Computed values

At the PET-OMat-S (machine-learned potential) level, a Cd_Zn center (next to 4 Se) in tetragonal S1 Se3 Zn4 in P-4m2, no. 115 (1 of 16 replaced) shows a ΔE_sub of 0.34 eV.

According to HSE06+D3(BJ), a neutral Hf interstitial in Hf4S5Te3 in Pm (24-atom cell) has a computed HOMO-LUMO gap of 0.000 eV.